The etch step (*Si)3SiBr + HBr(g) → (*Si)2SiBr2 + *SiH (HBr breaking the Si-Si back bond) on Si(111), with one H on each top Si atom (1.15 nm² cell) was studied in HSE06-D3(BJ)//r2SCAN+rVV10 (remark: not checked against measurements; other bonds change too), where its reaction energy from separated reactants to product equals 0.36 eV.

Within r2SCAN+rVV10//rev-vdW-DF2, the reaction RhCl(CO)₂* + AlCl₂* → Rh(CO)₂* + AlCl₃* on the Al/Rh-terminated RhAl(110) surface (remark: this method puts whole depositions too far uphill) is found to have a ΔE of reaction with adsorbates at infinite separation of -0.60 eV.

Within HSE06-D3(BJ)//r2SCAN+rVV10, the reaction N-H* + Ru(PhEt)(Et-chd) → N-Ru(Et-chd)(PhEt·H)* (Ru(PhEt)(Et-chd) = (1-ethyl-1,4-cyclohexadiene)(ethylbenzene)ruthenium) at a full inhibitor layer of butanal (bound by butanal → C4H8O*; 0.9 per nm²) on amorphous Si3N4 with 4.3 NH2 and 4.3 NH per nm² (1.16 nm² cell) (remark: not checked against measurements; its edge-sharing tetrahedra may be unusually reactive; one patch of a glass that a learned potential made; the slab has a lower form) is found to have an E(adsorbed products) − E(separated reactants) of 0.15 eV.

the reaction (Cp)* → cyclo[CCHCHCHCH]* + H* on Ir(211) was studied in r2SCAN+rVV10//rev-vdW-DF2 (remark: not checked against measurements), where its ΔE of reaction with adsorbates at infinite separation equals -0.10 eV.